r²SCAN predicts that orthorhombic Ni3Pd5 (Cmmm, No. 65) has a Fermi-level spin polarization of -65 %.

r2SCAN+SOC predicts that monoclinic NiMnTe4 (P2/m, No. 10) has a magnetocrystalline anisotropy constant of 1.61 MJ/m³, a magnetocrystalline anisotropy (MCA) of 1.5 meV per magnetic atom, a μ₀H_K of 15 T, a κ (magnetic hardness) of 5.30 and an upper bound on (BH)_max of 14 kJ/m³.

r2SCAN+SOC predicts that MnPd5Cu4 (P4/mmm) has a magnetocrystalline anisotropy constant of -0.11 MJ/m³ and a magnetocrystalline anisotropy (MCA) of -0.092 meV per magnetic atom.

r²SCAN gives tetragonal Sc4Au2O (I4/mmm, No. 139) an electric field gradient Vzz at Au of 27.5 ×10²¹ V/m², an asymmetry parameter of the electric field gradient at Au of 0.00, an Au NQCC (absolute value) of 364 MHz and a max. NQR freq. (Au) of 182 MHz.

r²SCAN gives tetragonal SrTiPt2Al (I-4m2, No. 119) an electric field gradient Vzz at Pt of 29.3 ×10²¹ V/m² and an asymmetry parameter of the electric field gradient at Pt of 0.85.

HSE06+SOC gives conduction electrons in cubic CdPd3O4 (Pm-3n, No. 223) a Seebeck coefficient (1e+18 cm⁻³ doping, 900 K) of -59 μV K⁻¹, a Seebeck coefficient (1e+19 cm⁻³ doping, 900 K) of -107 μV K⁻¹ and a Seebeck coefficient (1e+20 cm⁻³ doping, 900 K) of -159 μV K⁻¹.

r²SCAN gives triclinic AgZnF5 (P-1, No. 2) a m*_pol (electron) of 3.5 mₑ.

r2SCAN+U+rVV10 predicts that triclinic Cs6Co3Br14 (P1, No. 1) has a magnetic moment per atom of 0.30 μ_B/atom.

HSE06+SOC predicts that p-type conduction in hexagonal sodium bismuthide (P63/mmc, No. 194) has a maximum PF/τ at 300 K with a Seebeck coefficient of at least 100 μV/K in magnitude of 3.3 ×10¹⁰ W/(m K² s) and a maximum PF/τ at 600 K with a Seebeck coefficient of at least 100 μV/K in magnitude of 16 ×10¹⁰ W/(m K² s).

r²SCAN gives monoclinic La4Ag3In2 (C2/m, No. 12) a Weiss temperature θW of 108 K.

r²SCAN gives rhombohedral Na6HgF12 (R-3, No. 148) a Hg NQCC (absolute value) of 82.9 MHz and a max. NQR freq. (Hg) of 41.5 MHz.

r2SCAN+SOC predicts that ScCo4Al3 (P4/mmm) has a magnetocrystalline anisotropy constant of 0.12 MJ/m³ and a magnetocrystalline anisotropy (MCA) of 0.019 meV per magnetic atom.